First-principles data

Calculations on the aqueous cleavage of the As-O bond of As(OH)2-OAs(OH)2 (a cluster model of the native oxide of a III-V compound of As) by HF with H3O⁺ (adduct-free direct pathway, 1 M etchant as a preformed complex, 3 added explicit waters) with ωB97M-V/C-PCM//B3LYP-D4 (remark: this method missed its lab check) yield a relative Gibbs energy of the pre-reactive complex (25 °C, separated reactants as zero) of 24.4 kJ mol⁻¹, a ΔG(25 °C) for separated reactants → TS (As–O cleavage with As–F formation and 2 H transfers) of 57.6 kJ mol⁻¹ and a ΔG of the product complex vs. separated reactants (25 °C) of 2.2 kJ mol⁻¹.

Calculations on the bond-cleaving attack of water, assisted by ethylenediamine (en), on the Si–N bond of the Si3N4 cluster model Si(NH2)2(OH)-NHSiH3 in the aqueous phase (explicit solvation by 3 further H2O, 1 mol dm⁻³ etchant, by an associative mechanism) with ωB97M-V/SMD//B3LYP-D4 (remark: this method missed its lab check) yield a relative Gibbs energy of the pre-reactive complex (25 °C, separated reactants as zero) of 16.8 kJ mol⁻¹, a ΔG at 25 °C from the separated reactants to the first transition state (Si–O bond formation with hydrogen transfer) of 53.8 kJ mol⁻¹, a Gibbs free energy of the first intermediate (adduct) relative to the separated reactants at 25 °C of 43.8 kJ mol⁻¹, a Gibbs free energy of the second transition state (H transfer) relative to the separated reactants at 25 °C of 65.7 kJ mol⁻¹, a G_rel of intermediate 2 (adduct, 25 °C, reference: reactants at infinite separation) of 1.0 kJ mol⁻¹ and a free energy of the third transition state (2 hydrogen transfers) relative to the isolated reactants at 25 °C of 53.6 kJ mol⁻¹.

Calculations on Si–Cl bond scission via acid hydrolysis with H3O⁺(aq) in the post-halogen-etch silicon model cluster Si(SiH3)3–Cl (explicit solvation by 3 further H2O, 1 mol dm⁻³ etchant, by an associative mechanism) with DLPNO-CCSD(T)/CBS//B3LYP-D4 plus ωB97M-V/SMD solvation (remark: this method missed its lab check; probably too high, as the hydronium must stay beside the bond) yield a relative Gibbs energy of the pre-reactive complex (25 °C, separated reactants as zero) of 37.4 kJ mol⁻¹, a relative Gibbs energy of the intermediate adduct (25 °C, separated reactants taken as zero) of 71.2 kJ mol⁻¹, a G(TS2) − G(separated reactants) for Si–Cl bond breaking with H transfer at 25 °C of 92.9 kJ mol⁻¹ and a ΔG of the product complex vs. separated reactants (25 °C) of 71.0 kJ mol⁻¹.

With PBE0-D3(BJ)/SMD//B3LYP-D4, we obtain for the aqueous oxidation of the Si-Si bond of SiH2-SiH2 in the ring SiH2(SiH2)4 (a cluster model of amorphous silicon) by HO2⁻ (3 further explicit waters, etchant at 1 mol/L, multistep oxidation) (remark: this method missed its lab check) a relative Gibbs energy of the pre-reactive complex (25 °C, separated reactants as zero) of 22.9 kJ mol⁻¹, a ΔG_TS1 relative to the sum of the isolated reactants (Si–O bond making, T = 25 °C) of 31.1 kJ mol⁻¹, a relative Gibbs energy of the intermediate adduct (25 °C, separated reactants taken as zero) of 17.8 kJ mol⁻¹, a ΔG(25 °C) for separated reactants → TS2 (Si–Si and O–O cleavage with Si–O formation and H transfer) of 45.0 kJ mol⁻¹ and a ΔG of the product complex vs. separated reactants (25 °C) of -473.6 kJ mol⁻¹.

With ωB97M-V/SMD//B3LYP-D4, we obtain for the hydrolysis of the Si–O bond of Si(CH3)3-OCH2CH3 in aqueous solution (direct mechanism in pure water, no adduct, 3 extra explicit H2O) (remark: this method missed its lab check) a relative Gibbs energy of the pre-reactive complex (25 °C, separated reactants as zero) of 18.8 kJ mol⁻¹, a ΔG‡ relative to separated reactants (Si-O forming, Si-O breaking, 4 H transfers, 25 °C) of 144.8 kJ mol⁻¹ and a ΔG of the product complex vs. separated reactants (25 °C) of 14.2 kJ mol⁻¹.

With DLPNO-CCSD(T)/CBS//B3LYP-D4 plus ωB97M-V/SMD solvation, we obtain for the aqueous cleavage of the Ge-H bond of GeH(GeH3)2-H (a cluster model of germanium) by HF2⁻ (3 further explicit waters, etchant at 1 mol/L, direct path with no adduct) (remark: this method missed its lab check) a relative Gibbs energy of the pre-reactive complex (25 °C, separated reactants as zero) of 30.7 kJ mol⁻¹, a Gibbs free energy of activation for Ge–F bond formation, Ge–H bond cleavage and H transfer at 25 °C relative to the separated reactants of 154.1 kJ mol⁻¹ and a ΔG of the product complex vs. separated reactants (25 °C) of 34.4 kJ mol⁻¹.

Calculations on Si–H bond scission by HF2⁻(aq) in the Si(OSiH3)(SiH3)2–H cluster representing the native oxide of Si (explicit solvation by 3 further H2O, 1 mol dm⁻³ etchant, by an associative mechanism) with LC-ωPBE-D3(BJ)/SMD//B3LYP-D4 (remark: this method missed its lab check) yield a relative Gibbs energy of the pre-reactive complex (25 °C, separated reactants as zero) of 35.5 kJ mol⁻¹, a relative Gibbs energy of the intermediate adduct (25 °C, separated reactants taken as zero) of 33.9 kJ mol⁻¹, a Gibbs energy of the second transition state relative to the separated reactants (Si-F forms, Si-H breaks and H transfer, 25 °C) of 71.9 kJ/mol and a ΔG of the product complex vs. separated reactants (25 °C) of -61.3 kJ mol⁻¹.

With LC-ωPBE-D3(BJ)/SMD//B3LYP-D4, we obtain for In–P bond oxidation in InCl2(H2O)-PH2 (InP cluster model) by aqueous H2O2 (3 extra explicit H2O, [etchant] = 1 M, multistep oxidation pathway) (remark: this method missed its lab check; includes the metal's uptake of water; the metal may hold too few waters) a relative Gibbs energy of the pre-reactive complex (25 °C, separated reactants as zero) of 13.2 kJ mol⁻¹, a G(TS1) − G(separated reactants) for H transfer at 25 °C of 75.1 kJ mol⁻¹, a Gibbs energy of the first intermediate relative to the separated reactants (with the bond whole and no new group other than water on the metal, 25 °C) of 25.8 kJ/mol, a relative Gibbs energy of TS2 (In-O formation and H transfer, 25 °C, separated reactants = 0) of 72.9 kJ mol⁻¹, a second-intermediate free energy referenced to the free reactants (bond not yet broken, entering group other than water bonded to the metal, 25 °C) of 21.9 kJ mol⁻¹ and a Gibbs energy of the third transition state relative to the separated reactants (P-O forms, In-P breaks and O-O breaks, 25 °C) of 126.0 kJ/mol.

With ωB97M-V/SMD//B3LYP-D4, we obtain for the aqueous cleavage of the Sc-N bond of Sc(OH)2(H2O)-NHSc(OH)2(H2O) (a cluster model of ScN) by water (3 further explicit waters, in pure water, hydrolysis) (remark: this method missed its lab check; includes the metal's uptake of water; the metal may hold too few waters; forms with a further bridge, which can be much lower, were left out) a relative Gibbs energy of the pre-reactive complex (25 °C, separated reactants as zero) of -69.1 kJ mol⁻¹, a Gibbs energy of the transition state relative to the separated reactants (Sc-N breaks and H transfer, 25 °C) of -12.3 kJ/mol and a ΔG of the product complex vs. separated reactants (25 °C) of -107.2 kJ mol⁻¹.

Calculations on the aqueous cleavage of the Si-Si bond of SiH-Si at a corner of a ten-atom cage cut from silicon and capped with H, as on a (111) face (a cluster model of silicon) by water (3 further explicit waters, in pure water, associative path) with LC-ωPBE-D3(BJ)/SMD//B3LYP-D4 (remark: this method missed its lab check) yield a relative Gibbs energy of the pre-reactive complex (25 °C, separated reactants as zero) of 19.9 kJ mol⁻¹, a Gibbs free energy of the first intermediate (adduct) relative to the separated reactants at 25 °C of 125.9 kJ mol⁻¹, a G_rel of the second TS (Si–Si bond rupture, 25 °C, zero at the isolated reactants) of 151.5 kJ mol⁻¹, a second-intermediate free energy referenced to the free reactants (bond broken, entering group bonded to the centre, 25 °C) of 150.0 kJ mol⁻¹ and a ΔG of the product complex vs. separated reactants (25 °C) of -6.0 kJ mol⁻¹.

With LC-ωPBE-D3(BJ)/SMD//B3LYP-D4, we obtain for the aqueous cleavage of the B-O bond of B(OH)2-OSi(OH)3 (a cluster model of borosilicate glass) by two HF (associative reaction path, 1 M etchant as a preformed complex, 3 added explicit waters) (remark: this method missed its lab check) a relative Gibbs energy of the pre-reactive complex (25 °C, separated reactants as zero) of 23.6 kJ mol⁻¹, a ΔG at 25 °C from the separated reactants to the first transition state (B–F bond formation with hydrogen transfer) of 50.5 kJ mol⁻¹, a Gibbs free energy of the first intermediate (adduct) relative to the separated reactants at 25 °C of 14.1 kJ mol⁻¹, a Gibbs free energy of the second transition state (H transfer) relative to the separated reactants at 25 °C of 26.6 kJ mol⁻¹, a G_rel of intermediate 2 (adduct, 25 °C, reference: reactants at infinite separation) of 12.2 kJ mol⁻¹ and a ΔG‡(TS3) relative to separated reactants (B–O scission + 3 H transfers, 25 °C) of 49.5 kJ mol⁻¹.

Calculations on the aqueous oxidation of the Si-Si bond of Si(GeH3)2(OH)-SiH3 (a cluster model of SiGe) by HO2⁻ (3 extra explicit H2O, [etchant] = 1 M, multistep oxidation pathway) with ωB97M-V/C-PCM//B3LYP-D4 (remark: this method missed its lab check) yield a relative Gibbs energy of the pre-reactive complex (25 °C, separated reactants as zero) of -20.8 kJ mol⁻¹, a ΔG_TS1 relative to the sum of the isolated reactants (Si–O bond making, T = 25 °C) of 11.2 kJ mol⁻¹, a relative Gibbs energy of the intermediate adduct (25 °C, separated reactants taken as zero) of -19.1 kJ mol⁻¹, a ΔG(isolated reactants → TS2) at 25 °C (Si-O formation, Si-Si and O-O cleavage and 2 H transfers in TS2) of 18.9 kJ mol⁻¹ and a ΔG of the product complex vs. separated reactants (25 °C) of -540.1 kJ mol⁻¹.

Calculations on the aqueous cleavage of the Ge-H bond of GeH2(SiH3)-H (a cluster model of SiGe) by F⁻ (3 further explicit waters, etchant at 1 mol/L, direct path with no adduct) with PBE0-D3(BJ)/SMD//B3LYP-D4 (remark: this method missed its lab check) yield a relative Gibbs energy of the pre-reactive complex (25 °C, separated reactants as zero) of 33.6 kJ mol⁻¹, a Gibbs free energy of activation for Ge–F bond formation, Ge–H bond cleavage and H transfer at 25 °C relative to the separated reactants of 175.9 kJ mol⁻¹ and a ΔG of the product complex vs. separated reactants (25 °C) of 61.5 kJ mol⁻¹.

With LC-ωPBE-D3(BJ)/SMD//B3LYP-D4, we obtain for Si-N bond scission by aqueous H3PO4 in Si(NHSiH3)2(NH2)-NHSiH3 (a model cluster for Si3N4) (explicit solvation by 3 further H2O, 1 mol dm⁻³ etchant, by an associative mechanism) (remark: this method missed its lab check) a relative Gibbs energy of the pre-reactive complex (25 °C, separated reactants as zero) of -16.8 kJ mol⁻¹, a ΔG_TS1 relative to the sum of the isolated reactants (Si–O bond making, T = 25 °C) of 16.5 kJ mol⁻¹, a Gibbs free energy of the first intermediate (adduct) relative to the separated reactants at 25 °C of -25.7 kJ mol⁻¹, a Gibbs free energy of the second transition state (H transfer) relative to the separated reactants at 25 °C of -27.5 kJ mol⁻¹, a G_rel of intermediate 2 (adduct, 25 °C, reference: reactants at infinite separation) of -26.6 kJ mol⁻¹ and a Gibbs free energy of TS3 (Si-N bond cleavage) relative to the separated reactants at 25 °C of -10.2 kJ mol⁻¹.

Calculations on water attack on GeH2(SiH3)–H (molecular model of SiGe) with Ge–H bond scission in the aqueous phase (direct mechanism in pure water, no adduct, 3 extra explicit H2O) with PBE0-D3(BJ)/SMD//B3LYP-D4 (remark: this method missed its lab check) yield a relative Gibbs energy of the pre-reactive complex (25 °C, separated reactants as zero) of 20.9 kJ mol⁻¹, an activation free energy ΔG‡ for Ge–H scission with Ge–O bond formation and 4 H transfers at 25 °C (referenced to infinitely separated reactants) of 177.4 kJ mol⁻¹ and a ΔG of the product complex vs. separated reactants (25 °C) of 27.7 kJ mol⁻¹.

Calculations on the aqueous etching reaction in which HF acts with HCl to split the Si–N bond of Si(NHSiH3)2(OH)-NHSiH3 (a model cluster for Si3N4) (associative reaction path, 1 M etchant as a preformed complex, 3 added explicit waters) with r²SCAN-D4/SMD//B3LYP-D4 (remark: this method missed its lab check) yield a relative Gibbs energy of the pre-reactive complex (25 °C, separated reactants as zero) of -1.2 kJ mol⁻¹, a Gibbs activation energy ΔG‡ of TS1 measured from the separate reactants (2 H transfers with formation of the Si-F bond, 25 °C) of 30.5 kJ mol⁻¹, a Gibbs free energy of the first intermediate (adduct) relative to the separated reactants at 25 °C of -15.7 kJ mol⁻¹, a G_rel of intermediate 2 (adduct, 25 °C, reference: reactants at infinite separation) of -30.8 kJ mol⁻¹, a Gibbs free energy of TS3 (Si-N bond cleavage) relative to the separated reactants at 25 °C of -24.3 kJ mol⁻¹ and a ΔG of the product complex vs. separated reactants (25 °C) of -65.2 kJ mol⁻¹.

With PBE0-D3(BJ)/SMD//B3LYP-D4, we obtain for Ge-H bond cleavage in Ge(GeH3)2(SiH3)-H (a cluster model of SiGe) by F⁻ in aqueous solution (with 3 extra water molecules treated explicitly, 1 mol L⁻¹ etchant, direct pathway involving no adduct) (remark: this method missed its lab check) a relative Gibbs energy of the pre-reactive complex (25 °C, separated reactants as zero) of 33.0 kJ mol⁻¹, a Gibbs free energy of activation for Ge–F bond formation, Ge–H bond cleavage and H transfer at 25 °C relative to the separated reactants of 168.0 kJ mol⁻¹ and a ΔG of the product complex vs. separated reactants (25 °C) of 83.1 kJ mol⁻¹.

Calculations on the reaction of Si(SiH3)F2-SiH3 with H2O2/HCl in water (Si-Si bond oxidation, silicon cluster model) (stepwise oxidation by 1 molar preassociated etchant with 3 added explicit waters) with LC-ωPBE-D3(BJ)/SMD//B3LYP-D4 (remark: this method missed its lab check) yield a relative Gibbs energy of the pre-reactive complex (25 °C, separated reactants as zero) of 20.4 kJ mol⁻¹, a relative Gibbs energy of the intermediate adduct (25 °C, separated reactants taken as zero) of 54.0 kJ mol⁻¹, a ΔG(25 °C) for separated reactants → TS2 (Si–Si and O–O cleavage with Si–O formation and H transfer) of 92.7 kJ mol⁻¹ and a ΔG of the product complex vs. separated reactants (25 °C) of -532.9 kJ mol⁻¹.

With PBE0-D3(BJ)/SMD//B3LYP-D4, we obtain for OH⁻-mediated Si–N bond breaking in the Si(NH2)F2-NH2 cluster model of silicon nitride in water (explicit solvation by 3 further H2O, 1 mol dm⁻³ etchant, by an associative mechanism) (remark: this method missed its lab check) a relative Gibbs energy of the pre-reactive complex (25 °C, separated reactants as zero) of 31.1 kJ mol⁻¹, a ΔG at 25 °C from the separated reactants to the first transition state (Si–O bond formation with hydrogen transfer) of 43.9 kJ mol⁻¹, a Gibbs free energy of the first intermediate (adduct) relative to the separated reactants at 25 °C of -33.8 kJ mol⁻¹, a Gibbs free energy of the second transition state (H transfer) relative to the separated reactants at 25 °C of -15.5 kJ mol⁻¹, a G_rel of intermediate 2 (adduct, 25 °C, reference: reactants at infinite separation) of -22.3 kJ mol⁻¹ and a G_rel of the 3rd TS (Si–N bond scission with H transfer, T = 25 °C, zero at isolated reactants) of -10.2 kJ mol⁻¹.

Calculations on H2PO4⁻-mediated hydrolysis of the Si–O linkage in the SiO2 model compound Si(OSiH3)(OH)2-OSiH3 under aqueous conditions (explicit solvation by 3 further H2O, 1 mol dm⁻³ etchant, by an associative mechanism) with PBE0-D3(BJ)/SMD//B3LYP-D4 (remark: this method missed its lab check) yield a relative Gibbs energy of the pre-reactive complex (25 °C, separated reactants as zero) of 5.1 kJ mol⁻¹, a ΔG_TS1 relative to the sum of the isolated reactants (Si–O bond making, T = 25 °C) of 60.1 kJ mol⁻¹, a Gibbs free energy of the first intermediate (adduct) relative to the separated reactants at 25 °C of 47.3 kJ mol⁻¹, a G_rel of intermediate 2 (adduct, 25 °C, reference: reactants at infinite separation) of 51.6 kJ mol⁻¹, a G_rel of the 3rd TS (Si–O bond scission with H transfer, T = 25 °C, zero at isolated reactants) of 56.8 kJ mol⁻¹ and a ΔG of the product complex vs. separated reactants (25 °C) of 18.0 kJ mol⁻¹.

With PBE0-D3(BJ)/SMD//B3LYP-D4, we obtain for Ge-H oxidation of the Ge model cluster GeH(GeH3)2-H by HO2⁻(aq) (6 extra explicit waters, c(etchant) = 1 mol/L, oxidation in one step) (remark: this method missed its lab check) a relative Gibbs energy of the pre-reactive complex (25 °C, separated reactants as zero) of 20.8 kJ mol⁻¹, a Gibbs free energy of the transition state (Ge–O and H–O formation, Ge–H and O–O cleavage) relative to the separated reactants at 25 °C of 108.4 kJ mol⁻¹ and a ΔG of the product complex vs. separated reactants (25 °C) of -333.3 kJ mol⁻¹.

Calculations on the cleavage of the Si–N bond by H3PO4 in water for the Si(OH)3-NHSi(CH3)3 cluster model of SiCN (explicit solvation by 3 further H2O, 1 mol dm⁻³ etchant, by an associative mechanism) with ωB97M-V/SMD//B3LYP-D4 (remark: this method missed its lab check) yield a relative Gibbs energy of the pre-reactive complex (25 °C, separated reactants as zero) of 6.4 kJ mol⁻¹, a ΔG_TS1 relative to the sum of the isolated reactants (Si–O bond making, T = 25 °C) of 13.2 kJ mol⁻¹, a relative Gibbs energy of the intermediate adduct (25 °C, separated reactants taken as zero) of -3.9 kJ mol⁻¹, a G(TS2) − G(separated reactants) for Si–N bond breaking with H transfer at 25 °C of 17.9 kJ mol⁻¹ and a ΔG of the product complex vs. separated reactants (25 °C) of -61.6 kJ mol⁻¹.

Calculations on rupture of the silicon–oxygen bond of the low-k organosilicate model compound Si(OSiH3)(CH3)2-OSiH3 by the OH⁻ anion in an aqueous medium (explicit solvation by 3 further H2O, 1 mol dm⁻³ etchant, by an associative mechanism) with r²SCAN-D4/SMD//B3LYP-D4 (remark: this method missed its lab check) yield a relative Gibbs energy of the pre-reactive complex (25 °C, separated reactants as zero) of 33.5 kJ mol⁻¹, a ΔG_TS1 relative to the sum of the isolated reactants (Si–O bond making, T = 25 °C) of 62.5 kJ mol⁻¹, a relative Gibbs energy of the intermediate adduct (25 °C, separated reactants taken as zero) of 45.0 kJ mol⁻¹, a ΔG‡(TS2) with respect to the separated reactants for Si–O bond scission at 25 °C of 55.3 kJ mol⁻¹ and a ΔG of the product complex vs. separated reactants (25 °C) of -4.5 kJ mol⁻¹.

Calculations on the aqueous cleavage of the Ge-O bond of Ge(GeH3)3-OH (a cluster model of germanium) by F⁻ (explicit solvation by 3 further H2O, 1 mol dm⁻³ etchant, by an associative mechanism) with PBE0-D3(BJ)/SMD//B3LYP-D4 (remark: this method missed its lab check) yield a relative Gibbs energy of the pre-reactive complex (25 °C, separated reactants as zero) of 25.1 kJ mol⁻¹, a relative Gibbs energy of the intermediate adduct (25 °C, separated reactants taken as zero) of 51.8 kJ mol⁻¹, a G(TS2) − G(separated reactants) for Ge–O bond breaking with H transfer at 25 °C of 75.8 kJ mol⁻¹ and a ΔG of the product complex vs. separated reactants (25 °C) of 62.3 kJ mol⁻¹.